Calculations on the reaction NH3* + I* → NH2* + HI* on Co/Si-terminated CoSi2(110) with harmonic transition-state theory on optB88-vdW//rev-vdW-DF2 (remark: the same calculation in rev-vdW-DF2 missed its lab check on barriers) yield a log10 of the forward rate constant in s⁻¹ at 200 °C, per site at unit coverages of -0.7, a log10 of the forward rate constant in s⁻¹ at 300 °C, per site at unit coverages of 1.5, a log10 of the forward rate constant in s⁻¹ at 400 °C, per site at unit coverages of 3.1 and a log10 of the backward rate constant in site⁻¹ s⁻¹ at 300 °C and unit coverages of 8.7. Calculations on MoCl5(ads) → MoCl4(ads) + Cl(ads) on Mo(321) at a Si precoverage of 5.4 nm⁻² (A = 1.11 nm²) with harmonic transition-state theory on rev-vdW-DF2 (remark: this method missed its lab check on clean surfaces' barriers; an adsorbed state may be short-lived; it may split as it lands; may be too fast, as any rise to the separated fragments isn't counted) yield a base-10 logarithm of the forward reaction rate constant in s⁻¹ at 200 °C of 12.2, a base-10 logarithm of the forward reaction rate constant in s⁻¹ at 300 °C of 12.2 and a base-10 logarithm of the forward reaction rate constant in s⁻¹ at 400 °C of 12.3.